DFT results

r2SCAN predicts that Ca3 Hf3 N8 Ta1 in #166 has an absolute value of eQV_zz/h at the hafnium nucleus of 830 MHz, a max. NQR freq. (Hf) of 177 MHz, an EFG tensor eigenvalue Vzz for Ta of 15.6 ×10²¹ V/m², a ηQ(Ta) of 0.00, an absolute value of eQV_zz/h at the tantalum nucleus of 1197 MHz and a max. NQR freq. (Ta) of 257 MHz.
r2SCAN+rVV10 gives As1 Cs1 Ga1 H1 in #156 an absolute value of eQV_zz/h at the gallium nucleus of 17.0 MHz, a max. NQR freq. (Ga) of 8.51 MHz, an EFG tensor eigenvalue Vzz for As of -15.1 ×10²¹ V/m², a ηQ(As) of 0.00, an absolute value of eQV_zz/h at the arsenic nucleus of 113 MHz and a max. NQR freq. (As) of 56.7 MHz.
r2SCAN gives Na2CrIr2S6 in C2/m an absolute value of eQV_zz/h at the chromium nucleus of 5.62 MHz and a max. NQR freq. (Cr) of 2.99 MHz.
r2SCAN predicts that VCrCo in P4/nmm has an absolute value of eQV_zz/h at the chromium nucleus of 0.853 MHz, a max. NQR freq. (Cr) of 0.426 MHz, an EFG tensor eigenvalue Vzz for Co of -2.13 ×10²¹ V/m², a ηQ(Co) of 0.00, an absolute value of eQV_zz/h at the cobalt nucleus of 21.6 MHz and a max. NQR freq. (Co) of 4.62 MHz.